DFT results

r2SCAN run on CaIn5O8 (F-43m, no. 216) finished: phonon-limited resistivity at 300 K along the most conductive direction (r2SCAN, with any spin-orbit correction) = 162.44 μΩ·cm
r2SCAN run on CaIn2Ni (Cmcm, no. 63) finished: phonon-limited resistivity at 300 K along the most conductive direction (r2SCAN, with any spin-orbit correction) = 10.44 μΩ·cm
r2SCAN run on hcp Zn finished: phonon-limited resistivity at 300 K along the most conductive direction (r2SCAN, with any spin-orbit correction) = 5.81 μΩ·cm
r2SCAN run on S2ScY (R-3m, no. 166) finished: phonon-limited resistivity at 300 K along the most conductive direction (r2SCAN, with any spin-orbit correction) = 29.42 μΩ·cm
r2SCAN run on NbMo2C2 (R-3m) finished: phonon-limited resistivity at 300 K along the most conductive direction (r2SCAN, with any spin-orbit correction) = 22.62 μΩ·cm
r2SCAN run on ZrTiAs (I4/mmm) finished: phonon-limited resistivity at 300 K along the most conductive direction (r2SCAN, with any spin-orbit correction) = 15.26 μΩ·cm
r2SCAN run on B2 AgMg (Pm-3m, no. 221) finished: phonon-limited resistivity at 300 K along the most conductive direction (r2SCAN, with any spin-orbit correction) = 3.75 μΩ·cm
r2SCAN run on LaCuAl6 (P4/mmm) finished: phonon-limited resistivity at 300 K along the most conductive direction (r2SCAN, with any spin-orbit correction) = 19.95 μΩ·cm
r2SCAN run on B2 CdSc (Pm-3m, no. 221) finished: phonon-limited resistivity at 300 K along the most conductive direction (r2SCAN, with any spin-orbit correction) = 18.29 μΩ·cm
r2SCAN run on LaZn2Al2 (I4/mmm) finished: phonon-limited resistivity at 300 K along the most conductive direction (r2SCAN, with any spin-orbit correction) = 11.51 μΩ·cm
r2SCAN run on As2In2Rb (C2/m, no. 12) finished: phonon-limited resistivity at 300 K along the most conductive direction (r2SCAN, with any spin-orbit correction) = 30.17 μΩ·cm
r2SCAN run on Ga2La (P6/mmm, no. 191), spin-orbit: if heavy finished: phonon-limited resistivity at 300 K along the most conductive direction (r2SCAN, with any spin-orbit correction) = 44.17 μΩ·cm, resistivity along the most resistive direction divided by that along the least resistive (r²SCAN, any spin-orbit correction included) = 2.08, electron-phonon resistivity at 77 K in the Ziman approximation = 11.31 μΩ·cm, d ln ρe-ph/dT at T = 300 K (r2SCAN, SOC-corrected where applicable) = 0.344 % per K, Drude relaxation time at 300 K (r2SCAN, with any spin-orbit correction) = 6.2 fs, ħω_p (r2SCAN, incl. any SOC correction) = 3.84 eV